Computed values

Calculations on AgHgMnCl5 (Cc) with r2SCAN+rVV10 yield a mass density of 4.71 g cm⁻³, a decomposition energy (negative if stable) of 36 meV/atom and an energy of cohesion of 2.82 eV per atom.
With r2SCAN, we obtain for Cs13Ag5F19 (P-1) a calculated smallest valence-to-conduction band separation at the same k-point of 0.75 eV.
With r2SCAN+rVV10, we obtain for ZnBe2MoN4 (Pc) an E$_{form}$ of -0.75 eV per atom.
Calculations on HgBeCrF$_4$ (P4/n) with r2SCAN+rVV10 yield a maximum local moment m$_{max}$ of 2.85 Bohr magnetons, a saturation magnetic polarisation J$_s$ of 0.00 T and an energetic preference for ferromagnetism over the lowest-lying alternative ordering of -152 meV per magnetic atom.
With r2SCAN, we obtain for HfIrGa$_2$ (Cmcm) a mass density of 12.93 g cm⁻³, an energy of cohesion of 5.49 eV per atom and an electronic DOS g(E$_F$) of 0.34 per eV per atom.
Calculations on Fe$_2$MnSb (Cmcm) with r2SCAN yield an E$_{form}$ of 0.04 eV per atom.
Calculations on MnNi$_4$In (F$\bar{4}$3m) with r2SCAN yield a magnetic moment per atom of 0.95 μ_B/atom.
Calculations on BaLa$_3$O$_4$N (Cmc2$_1$) with PBE yield an E$_{form}$ of -2.69 eV per atom.
Calculations on ZrIrSb (F$\bar{4}$3m) with r2SCAN yield an E$_{form}$ of -1.11 eV per atom.
With HSEsol, we obtain for BaZnOTe (Cmcm) a magnetic moment per atom of 0.00 μ_B/atom.
With r2SCAN, we obtain for PdBi (I4$_1$/amd) an E$_{form}$ of -0.23 eV per atom.
Calculations on AlB2-type CaGa2 (P6/mmm) with r2SCAN yield a rigidity modulus of 35 GPa and a Young's modulus of elasticity of 85 GPa.
With r2SCAN, we obtain for GaHfTaO$_6$ (P312) a r2SCAN electronic dielectric constant of 4.91.
Calculations on KBaNb2Se6 (P-6m2, hexagonal) with r2SCAN+rVV10 yield a magnetic moment per atom of 0.00 μ_B/atom.
Calculations on Co$_3$AsO$_8$ (C2/m) with r2SCAN+U yield a volume per atom of 10.3 Å^3/atom.
With r2SCAN, we obtain for Th$_2$VS$_5$ (C2/c) a mass density of 6.46 g cm⁻³, a decomposition energy (negative if stable) of 2 meV/atom and an energy of cohesion of 5.98 eV per atom.